With r2SCAN+rVV10, we obtain for Pd adatom on free-standing N-doped monovacancy graphene, with the 3 atoms around the C vacancy replaced by N (at the top of the penetration barrier) (remark: the spin state depends on the k-mesh) a Hirshfeld moment of Pd of 0.13 μB and a net spin moment of 1 μB. Calculations on Pd single atom + V_Se(top) in free-standing InSe monolayer (at its most stable site) with r2SCAN+rVV10 yield a Hirshfeld moment of Pd of 0.00 μB and a net spin moment of 0 μB.